Simulation summary

DFT (PBE) run on rhombohedral CrNiPt2Cd2 (R3m, rhombohedral) (remark: not the ground state) finished: theoretical band gap Eg = 0.00 eV
hybrid DFT (HSE06) run on hexagonal Zr3Bi (P63/mmc, hexagonal) finished: theoretical band gap Eg = 0.00 eV [expt.: Zr3Bi (A15, Pm-3n): band gap 0 eV (a metal, no gap)]
PW91 run on hexagonal HfMn2 (P63/mmc, hexagonal), under biaxial strain of +2% in the (11-20) plane finished: theoretical band gap Eg = 0.00 eV
LDA (VWN) run on orthorhombic BN (Fmm2, orthorhombic), [100] axis strained uniaxially by +1.2% finished: theoretical band gap Eg = 3.25 eV [expt.: unstrained BN (hexagonal (h-BN), P63/mmc): band gap 5.8 eV (reflection)]
PBE+D3(BJ) run on trigonal MoSTe (P-3m1, trigonal), under biaxial strain of -3% in the (0001) plane (remark: doubtful: the gap is so narrow that the bands may be crossed or inverted) finished: theoretical band gap Eg = 0.12 eV
HSE03 run on rhombohedral SbScSe2Te (R3m, rhombohedral) finished: theoretical band gap Eg = 0.68 eV
DFT (PBEsol) run on orthorhombic HfV3Si8 (Amm2, orthorhombic), [001] axis strained uniaxially by +0.75% finished: theoretical band gap Eg = 0.00 eV
GW (G₀W₀@PBE) run on orthorhombic InVO4 (Cmmm, orthorhombic) finished: theoretical band gap Eg = 1.49 eV
DFT (PBEsol) run on Sc4CdPb (P-6m2) finished: theoretical band gap Eg = 0.00 eV
hybrid DFT (HSE06) run on ScGeInTe4, sheet finished: theoretical band gap Eg = 0.00 eV
PBE+D3(BJ) run on trigonal HfZr2S5Se (P3m1, trigonal) finished: theoretical band gap Eg = 0.33 eV
PBE+D4 run on monoclinic Au2BiSbSe4 (Cc, monoclinic), fixed Au2BiSbS4 cell finished: theoretical band gap Eg = 0.79 eV
DFT (PBE) run on SrPbHf2O6 (Amm2), -2.4% uniaxial strain along [010], other dimensions held finished: theoretical band gap Eg = 3.42 eV
PBE0@PBE run on MgCl2, sheet finished: theoretical band gap Eg = 8.25 eV
DFT (PBE) run on cubic Ba2SnTiO6 (Fm-3m, cubic) finished: theoretical band gap Eg = 2.95 eV
HSE06@PBE run on rhombohedral InAlO3 (R32, rhombohedral) finished: theoretical band gap Eg = 3.94 eV